{"formula": "the reaction Co(CH2CHCH2)(CO)3* → Co(CH2CHCH2)(CO)2* + CO* on Co/Si-terminated CoSi(100) precovered with 15.4 H per nm²", "case": "1.56 nm² cell", "xc": "harmonic transition-state theory on optB88-vdW//rev-vdW-DF2", "remark": "the same calculation in rev-vdW-DF2 missed its lab check on clean surfaces' barriers; may be too fast, as any rise to the separated fragments isn't counted", "log10 of the reactive sticking coefficient at 300 °C, neglecting site blocking by the layer": -2.1}
{"formula": "amorphous In-Ga-Zn-O (In:Ga:Zn = 2:3:1)", "case": "In atom (neighbours O at 2.07, 2.12, 2.15, 2.16 and 2.44 Å; H at 2.07 Å; nearest metal Zn at 3.00 Å; 2.07 Å from the defect) at an O vacancy with one H 2.3 Å away (charge 0; as H on metal; the missing O was bonded to 2 In and 1 Ga; the metals nearest to the vacant site are Ga at 1.7 Å, In at 1.8 Å, In at 2.5 Å, Ga at 2.9 Å and Zn at 3.1 Å)", "xc": "HSE06 on r2SCAN geometries", "remark": "not checked against measurements; a learned potential made the glass; this method's Ga and In couplings were 30 to 70% too small in two measured radicals; the isotropic part lacks core polarization; this form is never the stable one in HSE06", "¹¹⁵In Fermi contact hyperfine coupling [MHz]": 332, "¹¹⁵In hyperfine coupling tensor principal component (smallest in magnitude) [MHz]": 305, "principal hyperfine parameter Aii of ¹¹⁵In (second largest in magnitude) [MHz]": 307, "A_max(¹¹⁵In) (hyperfine principal value of largest magnitude) [MHz]": 384}
{"formula": "zinc-blende gallium arsenide", "sg": "F-43m", "case": "As_Ga-Sn_Ga, charge 0, spin 1/2, about Cs symmetry, nucleus: Sn with 4 As at 2.57 to 2.61 Å, part of the defect, 4.87 Å from the atom with the most spin", "xc": "DD-PBE0 on HSE06 geometries", "atomic spin population (Voronoi partitioning) [electrons]": 0.006}
{"formula": "Hf0.75Zr0.25O2 (polar orthorhombic Pca2₁) doped with Ga on 12.5% of the cation sublattice and charge-balanced by vacancies on 3.12% of O sites", "case": "σ = 0, Hf21Zr7Ga4O62 SQS (one configuration), lowest path found for P reversal of 32 f.u., no constraint on the path", "xc": "HSE06 on r2SCAN+rVV10 geometries", "theoretical bandgap (at the transition state) [eV]": 4.60}
{"formula": "wurtzite AlN", "sg": "P63mc", "case": "B on Al's site next to Hf on Al's site, charge 0, spin 1/2, about C1 symmetry, nucleus: B with 4 N at 1.58 to 1.71 Å, part of the defect, 3.16 Å from the atom with the most spin", "xc": "r2SCAN on HSE06 geometries", "remark": "in a test radical the isotropic part was over 25% off the all-electron value", "isotropic component of the boron-11 hyperfine interaction [MHz]": 61.9, "axial part b of the boron-11 hyperfine tensor (where A∥ = a + 2b) [MHz]": 3.03}
{"formula": "H-terminated Si(100)-(2×1) (one H per dimer atom)", "case": "surface Si atom (bonded to H and 2 Si, and to O of the adsorbate; 0.1 Å above the adsorbate-free surface's top heavy atom) beside intact adsorbed OH, coverage 0.85 × 10¹⁴ cm⁻²", "xc": "r2SCAN on r2SCAN+rVV10 geometries", "remark": "a bond of the surface opens", "ground-state partial charge on Si from Bader analysis [e]": 1.43, "q_Bader(Si) with the core hole (hole charge included) [e]": 0.45}
{"formula": "cubic gallium phosphide", "case": "Hg_Ga, total magnetic moment 1 μB for q = 0 and 0 μB for q = -1", "xc": "HSE06", "remark": "depends on the cell's size", "configuration-coordinate difference ΔQ between the q = 0 and q = -1 equilibrium geometries [amu^½ Å]": 1.20, "ΔR_max between charge states 0 and -1 [Å]": 0.05}
{"formula": "bare NiSi(010), in the setting Pnma, whose b is the shortest axis", "case": "C atom (bonded to H, 2 C and Mg; one of 5 alike) of adsorbed MgCp2 (with a ligand detached from its metal), coverage 0.89 per nm²", "xc": "r2SCAN on r2SCAN+rVV10 geometries", "remark": "the thin slab distorts; the surface is metastable, as it has a lower form; partly dissociated, with a bond stretched by over 18%; at best metastable, as a reacted form is lower", "ground-state partial charge on C from Bader analysis [e]": -0.25, "range of initial-state C 1s core-level shifts among like atoms (max − min) [eV]": 0.11}